At the DFT (PBEsol) level, atomic C_ads on the (0001) face of Ru (No. 194) ((01-19) vicinal slab, no reconstruction, alternating A/B steps, avg. terrace width 10.5 Å, coverage: 1 C per 8.1 Å of step, site: B step (close-packed, triangular microfacet), C-Ru bonds: 1 edge + 1 terrace + 2 foot) (remark: not checked against measurements) shows an E − E(most stable terrace site) of 0.18 eV.

At the r2SCAN+rVV10 on rescaled PBEsol geometries level, atomic H_ads on the (111) face of Pt (No. 225) (vicinal (332) face without reconstruction, 12.8 Å terraces separated by close-packed B ledges (triangular microfacets), one H per 8.3 Å of ledge, occupying an fcc hollow at the centre of the terrace and bonding to 3 terrace Pt) (remark: not checked against measurements) shows an E − E(most stable terrace site) of 0.10 eV.

At the DFT (PBEsol) level, atomic H_ads on the (110) face of Mo (No. 229) (unreconstructed vicinal (5 4 -1) face with terraces 11.5 Å across, ledges along [1-11] decorated with one H per 8.1 Å, each binding to 2 Mo in the edge row and 1 Mo at the foot of the ledge) (remark: not checked against measurements) shows an E − E(most stable terrace site) of 0.06 eV.

According to r2SCAN+rVV10 on rescaled PBEsol geometries, atomic H_ads on the (100) face of Cu (No. 225) (unreconstructed vicinal (9 -1 1) face with terraces 11.4 Å across, ledges along [011] decorated with one H per 7.6 Å, each binding to 2 edge-row Cu and 2 terrace Cu) (remark: not checked against measurements) has an E − E(most stable terrace site) of 0.07 eV.